Q: What does r²SCAN give for Sn7Ge6Pb3 in Pm?
A: The DOS near EF (about ±0.4 eV) is 0.100 states/eV per atom.

Task: estimate the BEEF-vdW result for Ga3AlSb3N in Pmm2.
Answer: DOS near EF (about ±0.4 eV) 0.164 states/eV per atom

Q: What does vdW-DF3-opt2 give for W2ZnO4 in Fd-3m (-2.25% biaxial strain in the (111) plane)?
A: The DOS near EF (about ±0.4 eV) is 0.423 states/eV per atom.

Task: estimate the HSE06 result for orthorhombic CaRh2Sn2 in Fmmm, #69.
Answer: DOS near EF (about ±0.4 eV) 0.307 states/eV per atom and highest Gamma-point phonon wavenumber of the calculated cell 236.9 cm-1

Task: estimate the r²SCAN result for cubic NbO2 in Pa-3, #205.
Answer: DOS near EF (about ±0.4 eV) 0.800 states/eV per atom and highest Gamma-point phonon wavenumber of the calculated cell 543.6 cm-1

Q: What does GGA-PBEsol give for monoclinic NiP2 in P21/c, #14?
A: The DOS near EF (about ±0.4 eV) is 0.223 states/eV per atom, the Hill shear modulus is 74.93 GPa, the isotropic Young's modulus in the Voigt–Reuss–Hill (VRH) scheme is 189.6 GPa, the relative energy (pyrite phase = 0) is 110.7 meV/atom, the Hill-averaged Poisson ratio is 0.265 and the longitudinal sound velocity vl (polycrystalline) is 6.932 km s⁻¹.

Q: What does LDA (VWN) give for monoclinic Nb2VWAl2 in C2/m, #12?
A: The DOS near EF (about ±0.4 eV) is 0.796 states/eV per atom.

Task: estimate the r²SCAN result for tetragonal Ti8CuRuRh2 in I4/mmm, #139.
Answer: DOS near EF (about ±0.4 eV) 0.654 states/eV per atom

Q: What does GGA-PBEsol give for triclinic Hf2SnSTeSe4 in P1, #1?
A: The DOS near EF (about ±0.4 eV) is 0.363 states/eV per atom.

Task: estimate the GGA-PBEsol result for orthorhombic LaHfGe in Fmmm, #69.
Answer: DOS near EF (about ±0.4 eV) 1.182 states/eV per atom and highest Gamma-point phonon wavenumber of the calculated cell 189.8 cm-1

Q: What does GGA-PBEsol give for Pd5Sn7 in I4mm?
A: The DOS near EF (about ±0.4 eV) is 0.387 states/eV per atom.

Q: What does SG4 give for Cu10SnGe in C2/m (at 6 GPa)?
A: The DOS near EF (about ±0.4 eV) is 0.283 states/eV per atom.

Task: estimate the HLE17 result for orthorhombic Zr2Nb2SnGe in Cmcm, #63.
Answer: DOS near EF (about ±0.4 eV) 0.645 states/eV per atom

Task: estimate the optB88-vdW result for LaYMgAl in Imm2.
Answer: DOS near EF (about ±0.4 eV) 0.735 states/eV per atom

Q: What does GGA-PBEsol give for orthorhombic LiMg2Ir3Ni3Ga3 in Imm2, #44?
A: The DOS near EF (about ±0.4 eV) is 0.338 states/eV per atom, the Hill shear modulus is 66.49 GPa, the isotropic Young's modulus in the Voigt–Reuss–Hill (VRH) scheme is 176.4 GPa, the highest Gamma-point phonon wavenumber of the calculated cell is 471.9 cm-1, the energy relative to the composition-weighted average of MgIrNiGa and LiIrNiGa in their F-43m forms is -4.394 meV/atom and the Hill-averaged Poisson ratio is 0.327.

Q: What does GGA-PBEsol give for tetragonal Mg2ZnCdIn2 in P-4m2, #115?
A: The DOS near EF (about ±0.4 eV) is 0.347 states/eV per atom and the highest Gamma-point phonon wavenumber of the calculated cell is 216.7 cm-1.

Task: estimate the r²SCAN+rVV10 result for tetragonal Nb4Si3GeS4 in I-42m, #121.
Answer: DOS near EF (about ±0.4 eV) 0.427 states/eV per atom

Task: estimate the vdW-DF2 result for ZrNb4VN6 in R3.
Answer: DOS near EF (about ±0.4 eV) 0.362 states/eV per atom

Q: What does GGA-PBEsol give for tetragonal MgLaY in I4mm, #107 (strained +1.12% in shear between [110] and [001])?
A: The DOS near EF (about ±0.4 eV) is 1.173 states/eV per atom, the total energy per atom referenced to zero strain is 0.451 meV/atom and the shear stress component is 0.436 GPa.

Q: What does HSE06 give for trigonal Ge2Te3 in P-31m, #162?
A: The DOS near EF (about ±0.4 eV) is 0.302 states/eV per atom.

Q: What does r²SCAN give for CrWCu8 in P2/m?
A: The DOS near EF (about ±0.4 eV) is 0.512 states/eV per atom and the highest Gamma-point phonon wavenumber of the calculated cell is 275.1 cm-1.

Task: estimate the LDA result for Cd3Ir2Ag in P4/mmm.
Answer: DOS near EF (about ±0.4 eV) 0.529 states/eV per atom

Q: What does HSE06 give for hexagonal Ti2WC2Si in P-6m2, #187?
A: The DOS near EF (about ±0.4 eV) is 0.294 states/eV per atom.

Task: estimate the r²SCAN+D3(BJ)+SOC result for Al4SbN3 in Cm (remark: doubtful).
Answer: DOS near EF (about ±0.4 eV) 0.214 states/eV per atom

Task: estimate the HSE06 result for orthorhombic La2RhPtGa6 in Amm2, #38.
Answer: DOS near EF (about ±0.4 eV) 0.429 states/eV per atom

Task: estimate the LDA result for tetragonal SrNbO3.
Answer: DOS near EF (about ±0.4 eV) 0.259 states/eV per atom

Task: estimate the GGA-PBEsol result for hexagonal TaTi2AlB8 in P6/mmm, #191.
Answer: DOS near EF (about ±0.4 eV) 0.207 states/eV per atom, Hill shear modulus 191.3 GPa, isotropic Young's modulus in the Voigt–Reuss–Hill (VRH) scheme 457.1 GPa, C11 626.3 GPa, C12 89.72 GPa and C13 101.6 GPa

Q: What does LDA give for Ti5SnIn2O2 in I4/mmm?
A: The DOS near EF (about ±0.4 eV) is 0.851 states/eV per atom.

Q: What does r²SCAN give for Sn2Si3Se6 in C2?
A: The DOS near EF (about ±0.4 eV) is 0.284 states/eV per atom.

Task: estimate the GAM result for Ba2Sr2Zn4Si3Ge in I4mm (remark: doubtful).
Answer: DOS near EF (about ±0.4 eV) 0.184 states/eV per atom

Q: What does GGA-PBEsol give for orthorhombic PdAgO2 in Pmmm, #47?
A: The DOS near EF (about ±0.4 eV) is 0.413 states/eV per atom.

Q: What does HSE06 give for orthorhombic LaCuZn2Ge in Fmm2, #42?
A: The DOS near EF (about ±0.4 eV) is 0.327 states/eV per atom.